monoclinic HfO₂ (space group P2₁/c, no. 14), Bᵢ, spin magnetic moments of 1 and 0 μB in charge states +2 and +1, respectively, metastable in charge state +1; r²SCAN + one-dimensional multiphonon theory with HSE06 coupling (remark: one charge is never the lowest (negative U); the host also self-traps holes; such values missed their lab check badly, and real capture can be far faster); direct multiphonon hole capture cross-section at 300 K, charge state +1 1.2e-21 cm²